First-principles data

Task: estimate the r2SCAN+rVV10//rev-vdW-DF2 result for the reaction NiCp(NO)* → Ni(NO)* + (Cp)* on Ni/Si-terminated NiSi(111) precovered with 4.3 I per nm² (1.16 nm² cell) (remark: the same calculation in rev-vdW-DF2 missed its lab check on clean surfaces' barriers; the layer rearranges into a higher form than its reference, and a lower one may exist; the saddle has no imaginary mode on a rigid slab; DFT didn't follow the whole path; the saddle is mainly another motion than the bond's breaking; further bonds break past the saddle).
Answer: energy barrier for the surface reaction from the adsorbed initial state 1.64 eV

Q: What does r2SCAN+rVV10//rev-vdW-DF2 give for the reaction CO2* → CO* + O* on Rh(211) precovered with 9.4 CO per nm² (1.07 nm² cell) (remark: the same calculation in rev-vdW-DF2 missed its lab check on clean surfaces' barriers; the slab's lower magnetic state isn't used)?
A: The energy barrier for the surface reaction from the adsorbed initial state is 1.23 eV, the reverse Ea relative to isolated adsorbed products is 1.07 eV and the energy of the activated complex relative to the reactant in the gas phase is 0.95 eV.